DFT results

- Na3Ca3AlAs4 in P63mc: r²SCAN+rVV10 bulk elastic modulus 42 GPa
- rubidium uranium plutonium oxide (Rb2U3PuO12) in R-3m: DFT-r2SCAN average electron effective mass 22.00 mₑ
- sodium molybdenum oxide (Na6Mo10O33) in P-1: DFT-r2SCAN average electron effective mass 3.50 mₑ
- barium copper gold arsenide (Ba2CuAuAs2) in P-6m2: r²SCAN+rVV10 DOS(E_F) (with SOC) 0.06 per eV per atom
- barium copper oxide (Ba2Cu3O6) in Fmmm: DFT-r2SCAN magnetization 0.069 T, spin polarization P at the Fermi energy 100 %
- Hf-Nb-Ru compound Hf2NbRu3 in P4/mmm: DFT-r2SCAN calculated energy band gap 0.00 eV
- defect chalcopyrite ZnGa2Te4 in I-4: r²SCAN+rVV10 DOS effective mass m_d* of the conduction band 0.40 mₑ, effective conduction band density of states (300 K) 6.3e+18 cm^-3, energy separation to the next conduction band 0.06 eV, hole effective mass 0.50 mₑ, hole DOS mass m_dh 1.3 mₑ, effective DOS N_v (T = 300 K) 3.7e+19 cm^-3
- barium arsenide (Ba5As2) in C2/c: r²SCAN+rVV10 volume scaling exponent of the magnetic moment 0.21, bulk modulus (K) 19.2 GPa
- Y-Sc-Al compound Y2ScAl3 in P4/mmm: DFT-r2SCAN imaginary part of the interband dielectric function at 3 eV 15, imaginary part of the interband dielectric function at 5 eV 5.0
- rubidium silver technetium chloride (RbAgTcCl6) in P-31c: DFT-HSE06 calculated energy band gap 2.63 eV
- C14H14Br2O2Se in P-1: r²SCAN+rVV10 C 2p orbital occupancy per atom 2.8, occupied C 2p band centre relative to the VBM -4.87 eV, H 1s orbital occupancy per atom 0.7, occupied H 1s band centre relative to the VBM -5.56 eV, O 2p orbital occupancy per atom 4.2, occupied O 2p band centre relative to the VBM -4.38 eV
- Rb2Cd2Si2O7 in P-31m: r²SCAN shifted to the HSE06 gap optical absorption edge at 1 μm⁻¹ (direct transitions only) 5.22 eV, calculated absorption onset relative to the band gap 0.97 eV, optical absorption edge at 10 μm⁻¹ (direct transitions only) 6.02 eV, α at 589 nm (direct transitions only) 0.00 per μm, ideal solar cell efficiency for a 0.5 μm thick absorber with direct absorption only 0.0 %
- Sr4IrAu in P4/mmm: DFT-r2SCAN resistivity–mean free path product along the worst axis 107 ×10⁻¹⁶ Ω m²
- PdCu6 in R-3m: DFT-r2SCAN volume 12.0 Å³/atom
- Pt2AuZn4 in Cmmm: DFT-r2SCAN volume 15.8 Å³/atom
- Pd-Ga-Sn compound Pd6GaSn2 in P-62m: DFT-r2SCAN average interband contribution to Im(ε) in the 800–2500 nm range 12